First-principles data

* YTi2Co3 (space group P4/mmm), (110) surface, 6.3 Å film: r2SCAN meta-GGA surface energy 1.75 J/m²
* Pd-Ag-Cu compound Pd12Ag3Cu (space group P4/mmm), neutral missing Pd atom (site 3 of 5), 32-atom cell, from the pure elements: r2SCAN meta-GGA formation energy 1.18 eV
* AuHf (space group P4/nmm), (001) surface, 6.3 Å film: r2SCAN meta-GGA density of states within about 0.2 eV of the Fermi level 1.871 states/eV per atom
* TiMoGe4 (titanium molybdenum germanide), (110)-oriented film, about 8 Å thick (on the ordered crystal's own axes): DFT (PBEsol) work function 4.26 eV
* CoC4N2H4Cl2, substitutional P on the C site in a sheet, 1 in 8: r2SCAN meta-GGA (remark: doubtful: the run may have ended in a false, metastable or unconverged electronic or spin state) electron affinity 4.55 eV
* Y-Ir-Zn compound Y8IrZn2 (space group C2/m), (100)-oriented surface, 8.4 Å film: HSE06 hybrid DFT (remark: doubtful: it includes the strain energy of another functional's geometry) surface energy 1.23 J/m²
* B1 InAs, neutral interstitial Fe atom, 32-atom cell: OFR2 density of states within about 0.4 eV of the Fermi level 0.486 states/eV per atom, spin polarisation near the Fermi level 1.71 %, net spin moment of the cell 3.013 μB, largest spin moment on one atom 2.212 μB
* TaNbPt3S2Se8 (space group Cm): rev-vdW-DF2 volume 21.0 Å³ per atom
* β1-Ni3Si, substitutional Pt on the Ni site, 1 in 24: HSEsol density of states within about 0.4 eV of the Fermi level 0.374 states/eV per atom
* Pd-Ag-Bi compound Pd6AgBi (space group P4/mmm), neutral interstitial N atom, 32-atom cell: r2SCAN meta-GGA (remark: doubtful: the average over energy may be far from the value at the Fermi level itself, and can even change the other way) density of states within about 0.4 eV of the Fermi level 0.611 states/eV per atom
* NbRh2Zn (space group I4/mmm), (100) surface, 8.1 Å film: r2SCAN meta-GGA work function 4.50 eV
* LaNiCuGa (space group R3m), (11-20) surface, 10.5 Å film: DFT (PBEsol) surface energy 1.36 J/m²
* AgCuS6 (silver copper sulfide) (space group P-1), neutral missing S atom (next to 2 Cu and 1 S), 32-atom cell, from the pure elements: DFT-LDA (remark: doubtful: it includes the strain energy of another functional's geometry) formation energy 0.74 eV
* CaInBr3 (calcium indium bromide) (space group Cmcm), (110)-oriented surface, 8.0 Å film: PET-OMat-S (machine-learned potential) surface energy 0.17 J/m²
* MgCd2S2Se (space group Imm2), (100)-oriented surface, 6.2 Å film: r2SCAN meta-GGA electron affinity 3.74 eV
* Cu2Sb-type MnAlGe (space group P4/nmm), In substituting for Al, 1 in 8: r2SCAN meta-GGA lattice constant a 3.894 Å, lattice constant c 6.018 Å, mean distance from the doped site to its 9 nearest neighbours 2.765 Å, change in volume per atom 2.559 %